- Fe1 Ga1 Ni2 [P4/mmm, tetragonal]: rVV10 density of states within about 0.2 eV of the Fermi level 0.913 states/eV per atom, mean Fermi velocity 1.916 10⁵ m/s, spin polarisation near the Fermi level -76.85 %, largest spin moment on one atom 2.461 μB, magnetocrystalline anisotropy (positive for an easy axis) 0.067 meV/atom, magnetocrystalline anisotropy per volume (positive for an easy axis) 0.900 MJ/m³
- Mn1 V4 [I4/m, tetragonal]: r²SCAN lattice constant a 6.595 Å, lattice constant c 2.889 Å, density 6.837 g/cm³, mean distance to the nearest neighbour 2.486 Å
- Ba1 In6 Mg2 Sr1 [C222, orthorhombic], biaxially strained by -1.5% in the (001) plane: HSE06 density of states within about 0.2 eV of the Fermi level 0.259 states/eV per atom, energy relative to the unstrained cell 3.610 meV/atom, mean in-plane stress, positive in tension -1.398 GPa
- CaMn2P2 [I4/mmm], -0.5% biaxial strain in the (001) plane: PBEsol volume 14.3 Å³ per atom
- Cd2 Se4 Sn1 Zn1 [P1, triclinic]: TM hole mass (harmonic mean over directions) 0.728 m_e
- cinnabar-type mercuric selenide [P3_221, trigonal], shear strain of +1.2% between the [11-20] and [1-100] directions: GW (G0W0 from HSE06) calculated band gap 1.72 eV [expt.: unstrained HgSe (F-43m): band gap = 0.0 eV (zero-gap material)]
- Cu2 Fe4 Ta1 Ti5 [I4/mmm, tetragonal]: MACE-MPA-0 (machine-learned potential) (remark: without LO-TO splitting) top optical phonon 275 cm⁻¹
- Fe2NiAlC [P4/mmm]: PET-OMat-S (machine-learned potential) shear modulus (Hill average) 96.96 GPa, Young's modulus (Hill average) 250.2 GPa, elastic constant C11 409.8 GPa, elastic constant C12 118.0 GPa, elastic constant C13 97.63 GPa, elastic constant C33 351.4 GPa